Simulation summary

At the r2SCAN level, TiRh3 (Pm-3m) shows a bulk modulus of 253 GPa.